Computed values

Crystal & Symmetry & Theory & Result \\
\hline
calcium rhodium iridium germanide (Ca2RhIrGe4) & Amm2 & DFT-r2SCAN & unscreened intraband plasma energy 4.45 eV; minimum unscreened plasma energy over polarizations 3.58 eV; lowest-energy plasmon 16.52 eV; LSPR quality factor −ε′/ε″ (λ = 633 nm) 0.02; solar absorptance αs (opaque) 46 %; T_vis of a 10 nm film 37 % \\
Ni3Pt4Zn intermetallic & I4/mmm & DFT-r2SCAN & unscreened intraband plasma energy 5.24 eV; minimum unscreened plasma energy over polarizations 4.69 eV; LSPR quality factor −ε′/ε″ (λ = 633 nm) 0.45; solar absorptance αs (opaque) 30 %; T_vis of a 10 nm film 20 %; hyperbolic spectral bandwidth Δ(ħω) 0.00 eV \\